{"formula": "Ba2Zn3In2", "sg": "C2/m", "case": "neutral Zn interstitial, 28-atom cell, from the pure elements", "xc": "DFT-PBEsol", "ΔEf [eV]": 0.0}
{"formula": "CsRb2BiF6", "sg": "R3", "case": "neutral H interstitial (H_i), 40 atoms per supercell, pure elements as reference", "xc": "optB86b-vdW", "remark": "doubtful: it includes the strain energy of another functional's geometry", "ΔEf [eV]": 2.0}
{"formula": "Sr2Zn5Sn3", "sg": "P4mm", "case": "neutral Sn vacancy (V_Sn) (site 2 of 3), 30 atoms per supercell, pure elements as reference", "xc": "r2SCAN+D3(BJ)", "ΔEf [eV]": 1.2}
{"formula": "Cd6SSe2Te3", "sg": "C222", "case": "neutral F interstitial (F_i), 24 atoms per supercell, pure elements as reference", "xc": "DFT (LDA)", "remark": "doubtful: it includes the strain energy of another functional's geometry", "ΔEf [eV]": -2.7}
{"formula": "In7Al", "sg": "Fm-3m", "case": "neutral In vacancy (V_In) (next to 2 Al and 10 In), 32-atom supercell, Al-rich conditions", "xc": "MACE-MPA-0 (machine-learned potential)", "ΔEf [eV]": 0.4}
{"formula": "Sr2Pt4CuAl3", "sg": "P-4m2", "case": "neutral Al vacancy (V_Al) (4-fold site), 30 atoms per supercell, pure elements as reference", "xc": "DFT (LDA)", "remark": "doubtful: it includes the strain energy of another functional's geometry", "ΔEf [eV]": 2.3}
{"formula": "Pd4AuZn5", "sg": "P4/mmm", "case": "neutral Zn vacancy (V_Zn) (site 1 of 3), 40 atoms per supercell, pure elements as reference", "xc": "r2SCAN+rVV10", "remark": "doubtful: it includes the strain energy of another functional's geometry", "ΔEf [eV]": 1.7}
{"formula": "MgRhNiIn", "sg": "F-43m", "case": "neutral antisite In on the Ni sublattice (In_Ni), 32 atoms per supercell, pure elements as reference", "xc": "hybrid DFT (HSE06)", "remark": "doubtful: it includes the strain energy of another functional's geometry", "ΔEf [eV]": 1.7}